Simulation summary

We ran CHGNet 0.3.0 (machine-learned potential) on cubic perovskite strontium ferrate(IV) and found that its mean atomic volume is 12.0 Å^3/atom.